Computed values

crystal	space group	functional	remark	result
TbNaCs2Cl6	Fm-3m	r2SCAN+rVV10	-	energy of formation -2.54 eV per atom
KSn2Cl5	I4/mcm	r2SCAN+rVV10	-	energy of formation -1.51 eV per atom
MoHfGe(001) surface	Pnma	DFT-r2SCAN	-	surface energy 2.30 J/m²
Hf on nitride planes Al·Al·Al·Al·Al·Al·Al·Al·Al·Al on GaN at −1% strain, In in channel plane 2	-	PBE	planes in order from the GaN	sheet density 31.5 10¹²/cm²; mean barrier height 1.57 eV; least buckling of a nitride plane 0.59 Å; depth of the electron gas 3.73 Å; subband splitting 0.949 eV
AlBaSi	P-6m2	r2SCAN+rVV10	-	energy of formation -0.48 eV per atom
Si: the Si(001) surface with 1 B, 2 Cl and 2 H added, structure 90ea03	-	DFT-r2SCAN	-	energy from the start 0.02 eV
Hf2SnC MAX phase	P63/mmc	DFT-r2SCAN	-	volume 17.3 Å³ per atom
Li4TeI2	P-3m1	DFT-HSE06	-	calculated band gap 4.04 eV